Computed values

## ScNi5Ga7 in Imm2
r2SCAN results
heat of formation: -0.45 eV/atom

## trigonal TiCr₂O₆ in P3̄1m
r2SCAN results
remark: doubtful
heat of formation: -2.47 eV/atom